Formula & Functional & Transition-state Hf–I bond length for the bond being broken [Å] & d$_{TS}$(I-Si), forming bond [Å] & Magnitude of the imaginary vibrational wavenumber at the saddle point, slab kept rigid [cm^-1] & q$_{Bader}$(ads) at the TS [e] & Zero-point energy contribution to the forward activation barrier [eV] \\
\hline
the reaction HfI4* + SiH3* → HfI3* + SiH3I* on Si-terminated HfSi(210) (axes b < c < a) & rev-vdW-DF2 & 4.01 & 3.02 & 35 & -0.93 & 0.02 \\